{"formula": "V2Ni9Sb", "sg": "P4/mmm", "xc": "r2SCAN with spin–orbit coupling", "magnetocrystalline anisotropy coefficient [MJ/m³]": 0.070, "E_MCA [meV per magnetic atom]": 0.030}
{"formula": "Tl3CuBr9", "sg": "Cc", "xc": "r2SCAN+U+rVV10", "absolute value of the spin moment μS at the Cu site (SOC included) [μ_B]": 0.46, "total spin magnetic moment with spin-orbit coupling [μB per formula unit]": 0.99}
{"formula": "Hg₃SiS₂F₆", "sg": "P3̄m1", "xc": "r2SCAN+rVV10", "remark": "elastically unstable", "elastic stiffness constant C11 [GPa]": 96.4, "elastic stiffness constant C12 [GPa]": 54.2, "elastic stiffness constant C13 [GPa]": 15.3, "elastic stiffness constant C33 [GPa]": 35.0, "elastic stiffness constant C44 [GPa]": -5.4, "elastic stiffness constant C14 [GPa]": 4.0}
{"formula": "Cs3Nb2I9", "sg": "P63/mmc", "xc": "r2SCAN+rVV10", "theoretical smallest direct band-gap energy Eg,dir [eV]": 0.60, "theoretical band gap including spin-orbit coupling [eV]": 0.53}
{"formula": "FeRhSe4", "sg": "P21/c", "xc": "r²SCAN", "E_f [eV per atom]": -0.37}
{"formula": "TiSnSe3", "sg": "P21/m", "xc": "r2SCAN+rVV10", "wavelength of the dip in R(λ) [nm]": 580, "dip reflectance [%]": 32}
{"formula": "TaP₂O₈", "sg": "Pnma", "xc": "r²SCAN", "minimum P–O interatomic distance [angstrom]": 1.49, "minimum Ta–O interatomic distance [angstrom]": 1.93}
{"formula": "Mo₂Sc₅C₇", "sg": "Cmmm", "xc": "r²SCAN", "remark": "metallic, and in good metals electrons carry most of the heat", "Pugh's ratio B/G": 1.72, "longitudinal sound velocity [km/s]": 8.10, "vt [km/s]": 4.63, "Debye velocity [km/s]": 5.15, "Debye temp. [K]": 659, "minimum lattice thermal conductivity [W/m-K]": 1.8}
{"formula": "Ga₂ZnMg₉", "sg": "P4/mmm", "xc": "r²SCAN", "wavelength of the dip in R(λ) [nm]": 500, "dip reflectance [%]": 79}
{"formula": "AlFeMg₃₀O₃₂", "sg": "P4/mmm", "xc": "r2SCAN+U", "per-atom electron population of the occupied Fe(3d) states": 6.9, "Fe 3d-band center vs. VBM (occupied states) [eV]": -1.50, "per-atom electron population of the occupied Al(3p) states": 0.7, "Al 3p-band center vs. VBM (occupied states) [eV]": -7.76, "per-atom electron population of the occupied O(2p) states": 5.5, "O 2p-band center vs. VBM (occupied states) [eV]": -5.97}
{"formula": "CuN₄O₁₀", "sg": "P2₁/m", "xc": "r2SCAN+rVV10", "energy above the convex hull [meV per atom]": 16, "cohesive energy (E_coh) [eV per atom]": 3.78, "mass density [g/cc]": 2.69}
{"formula": "MnCoLaSr₂O₇", "sg": "Cm", "xc": "r2SCAN+U", "Drude plasma frequency [eV]": 2.16, "root mean square (RMS) electron velocity on the Fermi surface [×10⁵ m/s]": 4.28, "electrical resistivity times electron MFP [×10⁻¹⁶ Ω m²]": 48.3, "lowest free-carrier plasma energy [eV]": 0.52, "largest principal plasma frequency [eV]": 2.63, "resistivity × MFP along the best axis [×10⁻¹⁶ Ω m²]": 32.7}